Computed values

When Ta<sub>3</sub>WS<sub>8</sub> (No. 44) is calculated with PBE+D3(BJ), the density is 7.349 g/cm^3, the nearest-neighbor distance averaged over all atoms is 2.444 angstrom, the unit-cell edge length a is 3.267 angstrom, the lattice parameter b is 24.02 angstrom, the unit-cell edge length c is 5.662 angstrom and the mean Ta-site bond distance (CN = 6) is 2.459 angstrom.
When In<sub>3</sub>GaO<sub>6</sub> (No. 146) (+1% (0001) biaxial strain) is calculated with PBE, the unit-cell edge length a is 5.509 angstrom, the unit-cell edge length c is 14.32 angstrom, the density is 6.753 g/cm^3, the nearest-neighbor distance averaged over all atoms is 2.087 angstrom, the shortest In–neighbor distance in the first coordination shell is 2.144 angstrom and the maximum distance from In to its first-shell neighbors is 2.321 angstrom.